silanol-terminated SiO$_2$(101) in the α-cristobalite structure, α$_{OH}$ = 4.9 OH/nm² (single silanols only), reaction O-H* + Ru(EtCp)(dmpd) → O-Ru(EtCp)* + Hdmpd (first ligand exchange; dmpd = 2,4-dimethylpentadienyl), 1.63 nm² simulation cell | ωB97M-V//r2SCAN+rVV10 (remark: r2SCAN+rVV10 missed its lab check on barriers) | energy barrier measured from the adsorbed state 1.13 eV | transition-state energy relative to the separated reactants 0.08 eV | ΔE‡_rev (adsorbed products) 0.62 eV | overall barrier height, largest energy difference between any state and a later, higher one, counting desorption 2.44 eV
a-InGaZnO$_4$ (cooling rate 270 K/ps), Ga atom (bonded to 5 O; to 4 O without the defect; 2.56 Å from the defect) at interstitial H (charge -1; as a hydroxyl; nearest metals Ga at 2.5 Å, Ga at 2.6 Å, Zn at 2.6 Å, Ga at 2.8 Å and Zn at 2.9 Å) | LAK on r2SCAN geometries (remark: such values missed their lab check; a learned potential made the glass; it may ionize in a larger cell; metals trap two of the electrons, and in HSE06 such forms are almost never as stable as charge +1) | ⁷¹Ga quadrupole coupling constant (C_Q) 26.8 MHz
Al$_2$O$_3$(0001) (α phase, clean surface), surface Al atom (bonded to 3 O, and to Cl of the adsorbate; 0.6 Å above the adsorbate-free surface's top heavy atom; one of 3 alike) beside reacted PCl3 (split into P (on O) and 3 × Cl (on Al)), adsorption density 0.73 nm⁻² | HSE06 ΔSCF on r2SCAN+rVV10 geometries (remark: its lab check passed, but had no case like this; other products may be lower) | aluminum 2p3/2 core-electron binding energy shift (ΔCEBE) from the same level in the substrate 0.16 eV
H-covered Si(001)-2×1, strained by −3.0% in its plane, reaction H* + H* → H2(g) (recombinative desorption) at the two atoms of one dimer (Si-H and Si-H), 2.22 nm² simulation cell | rev-vdW-DF2//r2SCAN+rVV10 (remark: r2SCAN+rVV10 missed its lab check on barriers) | forward activation energy 2.52 eV | ΔE‡_rev (adsorbed products) 0.65 eV
Ru(0001), with a quarter layer of O in hcp hollows (2×2), Se atom (bonded to 2 H, and to Ru of the surface) of intact adsorbed H2Se, coverage 0.99 per nm² | r2SCAN ΔSCF on r2SCAN+rVV10 geometries (remark: its lab check passed, but had no case like this; its calibration, in a metal, may not carry over; at best metastable, as a reacted form is lower) | Se 3d5/2 core-level binding energy relative to E$_F$ (calibrated against one experimental peak) 56.01 eV
OH-terminated amorphous HfO$_2$ (6.7 OH nm⁻²), reaction C4H12NOSi* + H2 → C4H13NOSi + H* at a full inhibitor layer of bis(dimethylamino)dimethylsilane (bound by SiMe2(NMe2)2 + H* → SiC4H12N* + C2H7N; 1.7 per nm²), 1.19 nm² periodic slab model | optB88-vdW//r2SCAN+rVV10 (remark: r2SCAN+rVV10 missed its lab check on layers' densities and losses; one patch of a glass that a learned potential made) | reaction barrier from the adsorbed state 1.47 eV | transition-state energy relative to the separated reactants 1.38 eV | reaction energy before product desorption, relative to the separated reactants 0.93 eV | E(separated products) − E(separated reactants) 2.64 eV | desorption energy E$_{des}$ of the gas-phase product 1.72 eV
isolated neutral Be–Rh diatomic system, lowest state identified, atoms colliding head-on, vs. initial relative kinetic energy | scalar-relativistic PBE0 (remark: not checked against measurements) | internuclear separation at closest approach for E = 1000 eV 0.3559 Å | internuclear separation at closest approach for E = 3000 eV 0.2181 Å
adatom of silicon on the Si-terminated (021) facet of TiSi$_2$ (C49), surface reconstructed within the as-cleaved cell, lowest-energy structure found | RPBE (remark: not checked against measurements; uses lower magnetic states in which it wasn't relaxed) | effective formation energy (stoichiometric bulk reference, 300 °C) 0.35 eV
Cl impurity at the Σ9 (221)[1$\bar{1}$0] symmetric tilt grain boundary in body-centered cubic Mo, Γ = 1/0.89 atoms/nm² | PBEsol (remark: the same calculation in r2SCAN missed its lab check) | solute binding energy at the most stable site relative to a substitutional site in bulk Mo, negative if bound -2.07 eV
gas-phase reaction Pt(guan)2 → Pt(guan) + guan, guan: N,N'-diisopropyl-2-dimethylamidoguanidinato | a collision-limit estimate on r2SCAN-D4//PBE0-D3(BJ) (remark: not checked against measurements) | log10 of an upper bound on the high-pressure rate constant in s⁻¹ at 200 °C -25.7 | log10 of an upper bound on the high-pressure rate constant in s⁻¹ at 300 °C -17.3 | log10 of an upper bound on the high-pressure rate constant in s⁻¹ at 400 °C -11.4
CCCCC* dissociation into CCC* and C2* on the Al-terminated θ-CuAl$_2$(001) surface | r2SCAN+rVV10//rev-vdW-DF2 (remark: the same calculation in rev-vdW-DF2 missed its lab check; the surface itself rearranges) | activation energy (E$_a$) relative to the adsorbed reactant state 1.59 eV